First-principles data

## rhombohedral CsGeCl$_{3}$
vdW-DF-cx results
theoretical bandgap energy: 1.6 eV